Simulation summary

When Pd1 S3 Si1 (No. 12) is calculated with GLLB-SC, the computed band-gap energy is 2.2 eV.